First-principles data

MACE-MPA-0+D3(BJ) (machine-learned potential) run on SbBN2 (R3) finished: enthalpy of formation = -0.40 eV/atom